First-principles data

Within DD-PBE0 on HSE06 geometries, a Fe_Ga-Si_Ga pair in hexagonal gallium(III) nitride (charge +1, spin 5/2, about C1 symmetry, nucleus: Ga with 4 N at 1.94 to 1.96 Å, 3.18 Å from the atom with the most spin) is found to have a ⁶⁹Ga quadrupole coupling constant of 5.56 MHz and a net spin within the atom's Voronoi cell of 0.010 electrons.
S on O's site in β-Ga2O3 in C2/m (charge +3, spin 1/2, on the O site with 3 Ga at a mean 1.91 Å, about C1 symmetry, nucleus: Ga with 3 O at 1.78 to 1.81 Å and 1 S at 2.36 Å, 2.36 Å from the atom with the most spin) was studied in hybrid DFT (HSE06) (remark: this charge is never the stable one), where its ⁶⁹Ga quadrupole coupling constant equals 63.2 MHz, its ηQ equals 0.16, its net spin within the atom's Voronoi cell equals -0.001 electrons, its integrated s spin density inside the atomic PAW sphere equals -0.002 electrons, its site-projected net spin of p character (PAW sphere) equals -0.004 electrons and its integrated d spin density inside the atomic PAW sphere equals 0.001 electrons.